## Ga₇AlAs₈ (#216), gallium-site iron, site 24g of an ordered alloy, 4 As neighbours, ⟨d⟩ = 2.46 Å
r²SCAN results
N_unpaired (q = 0): 5
N_unpaired (q = -1): 4
on-site magnetic moment of Fe in the 0 charge state, integrated over the PAW sphere: 3.58 μB
on-site magnetic moment of Fe in the -1 charge state, integrated over the PAW sphere: 3.27 μB

## amorphous oxide with a metal composition of In:Ga:Zn = 3:2:1, O atom (bonded to 3 In; 2.54 Å from the defect) at interstitial H (charge -1; as H on metal; nearest metals In at 1.9 Å, In at 2.2 Å, In at 2.7 Å, In at 2.8 Å and Ga at 2.9 Å)
r²SCAN results
remark: not checked against measurements; a learned potential made the glass; usually not the lowest form at this charge; without the cell's charged background, about 0.2 eV higher per unit of positive charge; with the core hole its sign may differ
O 1s binding energy shift in the initial-state approximation, relative to the O mean in the pristine film: -0.29 eV
initial-state chemical shift of the O 1s XPS binding energy from the same atom's defect-free value: -0.33 eV

## Ir atom inserted into amorphous GeSe, q = -1, average of the lowest-energy sites of the cells
r²SCAN results
remark: a learned potential made the glass
net atomic charge of Ir from Bader analysis: -0.34 e
spin moment of the whole cell (N↑ − N↓): 0.0 μB

## amorphous oxide with a metal composition of In:Ga:Zn = 5:1:6, O atom (bonded to 1 Ga and 2 Zn at 1.81 to 1.94 Å), defect-free quenched configuration #6
r²SCAN results
remark: such values missed their lab check; a learned potential made the glass
C_Q (e²qQ/h) of ¹⁷O: 3.91 MHz
quadrupole asymmetry parameter η: 0.56

## amorphous In-Ga-Zn oxide (In:Ga:Zn = 1:4:1), O atom (neighbours Ga at 1.92 Å (which has 4 O), Zn at 2.13 Å (4 O), In at 2.14 Å (6 O), In at 2.16 Å (5 O); 3.77 Å from the defect) at an O vacancy holding two H (charge 0; as two H on metals; the missing O was bonded to 2 Ga and 1 Zn; nearest metals Ga at 1.8 Å, Ga at 2.4 Å, Zn at 2.6 Å, Ga at 3.0 Å and Ga at 3.6 Å)
HSE06 ΔSCF on r²SCAN geometries results
remark: not checked against measurements; a learned potential made the glass; includes a lasting rearrangement of the glass
EB(O 1s) − ⟨EB(O 1s, defect-free film)⟩: 0.42 eV

## intermediate in the gas-phase ligand-exchange reaction IrHF₅ + AlH₃ → IrH₂F₄ + AlH₂F, quartet, whose only reacting bonds are the old Ir-F and the new Al-F
ωB97X-D3(BJ) results
distance between the Ir and F atoms whose bond is broken in the reaction: 2.20 Å
Ir–F Mayer BO (bond cleaved in the reaction): 0.18
distance between the Al and H atoms whose bond is broken in the reaction: 5.32 Å
Al–H Mayer BO (bond cleaved in the reaction): 0.00
Ir–H distance (bond formed in the reaction): 3.85 Å
Ir-H MBO (bond formed on reaction): 0.00

## WC (#187), randomly distributed Mo_W substitutional defects, concentration 24% on the tungsten sublattice, 11.8 per 100 sites overall, frozen ions, orientationally averaged
r²SCAN + Kubo-Greenwood on PBEsol geometries results
remark: the extrapolation to zero broadening is over 20% unsure; unreliable and perhaps mostly an artifact, as the method gives even the perfect crystal a sizable resistivity; spin-orbit coupling, which is left out, could raise it; functionals differ widely on it
residual (zero-temperature) resistivity: 4.1 uOhm cm
ratio of residual resistivity ρ0 to defect content: 0.35 μΩ cm per % of sites

## bare anatase TiO2(001), etch step *Ti + *OH + HBr(g) → *Ti-Br + H2O(g) (HBr turning OH into H2O; once the site has reacted with 1 HBr), 1.28 nm² cell
HSE06-D3(BJ)//r²SCAN+rVV10 results
remark: not checked against measurements; other bonds change too; the surface is metastable, as it has a lower form
ΔE_rxn (separated reactants → separated products, most favourable site found): -0.32 eV

## a 6-atom Bi cluster on bare β-Si3N4(0001), lowest form found, unreacted with the surface
rev-vdW-DF2 results
remark: the same calculation in r2SCAN+rVV10 missed its lab check; a larger cell may hold a lower, longer shape; the surface is metastable, as it has a lower form
average adatom–adatom binding energy per atom of the cluster, isolated-adatom reference (positive = attractive): 0.75 eV
E_(N−1) + E1 − EN (adsorbed clusters and isolated adatom): 1.40 eV
per-atom atomisation energy of the adsorbed cluster into gas-phase atoms, leaving the clean slab: 3.80 eV
ΔE of fission into supported clusters of size 4 and 2: 0.36 eV
ΔE of fission into supported clusters of size 3 and 3: 0.25 eV

## TaN (#189), cleavage fracture on (112̄0) planes, ε phase, cleaved between planes 1.58 Å apart, N-terminated on one face and Ta-terminated on the other
r²SCAN results
remark: r2SCAN probably overstates the clean faces' magnetism
unrelaxed E_sep (opening δ = 1.05 Å): 4.638 J m-2
unrelaxed E_sep (opening δ = 1.4 Å): 5.566 J m-2
unrelaxed E_sep (opening δ = 1.9 Å): 6.087 J m-2
unrelaxed E_sep (opening δ = 2.6 Å): 6.329 J m-2
unrelaxed E_sep (opening δ = 3.6 Å): 6.436 J m-2
rigid separation energy in the large-separation limit: 6.510 J m-2

## clean (100) surface of TiN, surface Ti atom (bonded to H and 5 N; 0.1 Å below the adsorbate-free surface's top heavy atom) beside reacted SiH3Cl (split into SiH3 (on N and Ti) and Cl (on Ti)), surface coverage 0.86 nm⁻²
r²SCAN ΔSCF on r²SCAN+rVV10 geometries results
remark: its lab check passed, but had no case like this; other products may be lower
Ti 2p3/2 relative binding energy (substrate line set to zero): -0.04 eV
initial-state component of the Ti 2p3/2 binding energy shift with respect to the substrate line: -0.02 eV
screening component of the substrate-referenced titanium 2p3/2 binding-energy shift: -0.02 eV

## amorphous Ga-Zn mixed oxide with a molar Ga-to-Zn ratio of 2:1, Ga atom (bonded to 4 O; 3.39 Å from the defect) at an O vacancy (charge +2; the missing O was bonded to 2 Ga and 1 Zn; nearest metals Ga at 2.0 Å, Ga at 2.3 Å, Zn at 2.5 Å, Ga at 3.1 Å and Ga at 3.4 Å)
LAK on r²SCAN geometries results
remark: such values missed their lab check; a learned potential made the glass; includes a lasting rearrangement of the glass
C_Q(⁷¹Ga): -16.7 MHz

## the reaction Rh(CH2CHCHCH2)(Cp)* + O* → Rh(CH2CHCHCH2)* + cyclo[CH(O)CHCHCHCH]* on Rh(211)
RPBE//rev-vdW-DF2 results
remark: this method puts whole depositions too far uphill
energy of reaction with all species adsorbed separately: -0.61 eV

## Zn(C2H5)2 adsorbed on Ir(111) precovered with 1.9 hfac per nm², 1.61 nm² cell, hfac: hexafluoroacetylacetonate
rev-vdW-DF2 results
adsorbate net charge from Bader charge analysis: 0.49 e
change in surface work function after adsorption: -0.64 eV
harmonic ν_max of the adsorbate: 3026 cm-1

## SiN:H (Si-rich, amorphous, H content 13 at.%, model Si₅₂N₅₆H₁₆), reaction Si-H + NH3 → Si-NH2 + H2 of one molecule with one Si-H bond, mean value for 3 representative bonds
rev-vdW-DF2 on r²SCAN+rVV10 geometries results
remark: barely checked against measurements; the glass is a bond-switching model; probably about 0.2 eV too low, to judge by coupled cluster on molecules; at some sites a higher saddle may lie on the way
ETS (vs. free gas + empty glass): 1.44 eV

## excess fluorine atom in a-W₆₄B₂₀N₁₆, averaged over structural models, excluding tunneling
RPBE + harmonic transition-state theory on rescaled r²SCAN geometries and vibrations results
remark: not checked against measurements; a site's energy may be too low, if the glass itself settled; a most stable site has a host atom moved to another place, and a lower one may have been missed; one hop may have a higher saddle; a cell of the glass isn't fully settled; the settled glass's own saddles weren't calculated, which makes the barrier unsure; an unconverged hop may be higher; leaves out a cell with no converged saddle; for H in metallic glasses such barriers are mostly above the measured ones; a learned potential made the glass; may be off by several orders of magnitude
log10 diffusivity (m²/s, 25 °C): -61.2
log10 diffusivity (m²/s, 100 °C): -50.3
log10 diffusivity (m²/s, 400 °C): -31.0

## amorphous In-Ga mixed oxide with a molar In-to-Ga ratio of 2:1, O atom (bonded to 2 In and 1 Ga; 3.74 Å from the defect) at interstitial H (charge +1; as a hydroxyl; nearest metals In at 2.5 Å, In at 2.6 Å, In at 2.8 Å, Ga at 2.8 Å and In at 3.1 Å)
LAK on r²SCAN geometries results
remark: such values missed their lab check; a learned potential made the glass
C_Q (e²qQ/h) of ¹⁷O: 4.80 MHz

## bare Cu(111), surface Cu atom (bonded to 9 Cu, and to N of the adsorbate; 0.2 Å above the adsorbate-free surface's top heavy atom) beside intact adsorbed (3-aminopropyl)triethoxysilane, coverage 0.67 per nm²
r²SCAN+rVV10 results
smallest bonded Cu–Cu distance: 2.54 Å
longest Cu-Cu bond distance: 2.61 Å
Cu(surface)-N(adsorbate) bond distance: 2.10 Å

## gaseous BH2(OiPr), name: isopropoxyborane
binary-encounter-Bethe (BEB) theory on Hartree-Fock orbitals with an ωB97M-V threshold results
remark: this method missed its lab check
peak total electron-impact ionisation cross-section: 11.5 Å²

## m-ZrO₂, zirconium-site silicon neighboring zirconium-site gallium, charge state -1, C1 symmetry
HSE06 at r²SCAN's lattice results
mean Si–O distance (defect Si to 4 O neighbours): 1.654 Å

## zinc blende BN, boron self-interstitial, total spin moment of 1 μB in the 0 charge state and 0 μB in the -1 charge state
HISS results
remark: such barriers missed their lab check, and real ones can be far lower
classical e⁻ capture barrier (CCD curve crossing, q_initial = 0): 0.73 eV
electron capture barrier from Marcus theory (initial charge state 0): 0.68 eV

## W-substituted R3m InGaZnO₄ (Ga-site fraction 4%, dopant density 4.9×10²⁰ cm⁻³), Ga and Zn separated into different layers, periodic neutral dopants, undoped r2SCAN lattice parameters, site sym. 3m, w/o SOC
LAK on r²SCAN geometries results
remark: the same calculation in HSE06 missed its lab check; another form is close in energy, and other methods may prefer it
cc component of the optical mass tensor for undoped host bands rigidly filled to the same electron density: 0.361 m_e
Drude effective mass transverse to the c axis of the dopant-free host with the same number of electrons in rigid bands: 0.358 m_e

## the reactant complex of the gas-phase ligand exchange InH(CH3)2 + AlH3 → InH2(CH3) + AlH2(CH3), singlet
ωB97X-D3(BJ) results
Al–C distance (bond formed in the reaction): 4.05 Å
Al-C MBO (bond formed on reaction): 0.00

## (110) face of bare tantalum, ordered monolayer of the phosphonic acid C6H6F9O3P (R-PO(OH)2 → RPO3H* + ½ H2, R = 1H,1H,2H,2H-perfluorohexyl), grafting density 3.72 molecules/nm², 2 per simulation cell
r²SCAN+rVV10 on rev-vdW-DF2 geometries results
remark: not checked against measurements
energy change per molecule on reaction of the gas with the uncoated surface (negative if energy is released): -3.80 eV
substrate workfunction (WF) before SAM deposition: 5.01 eV

## Ni vacancy on Al-terminated D513 Ni2Al3(10-11), non-reconstructed surface, lowest-γ termination
GGA-PBEsol results
remark: the same calculation in r2SCAN missed its lab check on pure metals' adatoms; a lower path may exist; may not be converged with the cell's size
migration barrier along [010]: 1.85 eV
total activation energy of diffusion (E_form + E_mig) in the [010] direction, stoichiometric crystal at 300 °C: 2.21 eV
migration energy barrier Em along [010] with respect to the path's lowest metastable configuration: 1.81 eV

## near-interface Ge dangling bond with two Si and one Ge back-bonds at SiO₂ on strain-relaxed Si₀.₅Ge₀.₅(001), 0.9 Å into the Si0.5Ge0.5 from interface 1, total charge 0, reaction: Ge-H → H in one of that atom's back bonds
RPBE results
remark: one path at one site in one model; the products have a lower arrangement; the same calculation in HSE06 missed its lab check
reverse activation energy: 0.19 eV
reaction energy: 1.25 eV

## HCOOH(a) → HCO(a) + OH(a) on oxygen-precovered molybdenum (110) at 6.2 O nm⁻², cell cross-section 1.12 nm^2
harmonic transition-state theory on RPBE//rev-vdW-DF2 results
remark: the layer rearranges into a higher form than its reference, and a lower one may exist
log10 of the rate constant of the forward reaction in s⁻¹ at 200 °C: 10.3
log10 of the rate constant of the forward reaction in s⁻¹ at 300 °C: 10.9
log10 of the rate constant of the forward reaction in s⁻¹ at 400 °C: 11.2
log₁₀(k_−1/s⁻¹), reverse step, per site with θ = 1 for each reacting adsorbate, T = 300 °C: 0.3

## rhombohedral Sb₂Te₃ (#166), interstitial palladium
r²SCAN+rVV10 with HSE06 band edges results
remark: a lower state may be missing; a further charge may be stable; this method missed its lab check
only thermodynamically stable charge state: 0.00 e

## near-interface Si dangling bond with three Si back-bonds at Al₂O₃/Si(001), 0.5 Å into the Si from interface 2, the lower (001) face of Si against Al2O3, total charge 0, reaction: among the atoms of Si-Cl + H2O, a step that breaks Si-Cl, Al-O and O-H and forms Si-O, Al-Cl and O-H
HSE results
remark: one path at one site in one model; the products have a lower arrangement; not checked against measurements
energy of the reaction end point, taking the isolated charge-neutral passivated site plus H₂O(g) as zero: -0.16 eV

## 4H-SiC (#186), interstitial hydrogen neighboring silicon-site vanadium, 4H, quasi-cubic Si site, q = +1, S = 1/2, approx. C1 symmetry
HSE results
total carbon spin population: 0.00 electrons
total hydrogen spin population: 0.02 electrons
total silicon spin population: 0.03 electrons
total vanadium spin population: 0.95 electrons

## monoclinic HfO2 (P21/c), Pb on Hf's site, charge -1, spin 1/2, about C1 symmetry, nucleus: Hf with 7 O at 1.99 to 2.25 Å, 3.93 Å from the atom with the most spin
PBEsol on HSE06 geometries results
remark: this charge is never the stable one; the isotropic part lacks core polarization
¹⁷⁷Hf isotropic hyperfine parameter a_iso: 5.53 MHz
dipolar ¹⁷⁷Hf hyperfine coupling constant T (A∥ = a_iso + 2T): 0.83 MHz

## antiferrodistortive SrTiO₃, titanium-site nickel, charge 0, atom: Sr with 12 O at 2.68 to 2.87 Å and 1 Ni at 3.33 Å, 3.3 Å from the defect
HSE06 ΔSCF on r²SCAN geometries results
remark: such values missed their lab check, which had only other elements
Sr 3d XPS chemical shift relative to the defect-free host: -0.06 eV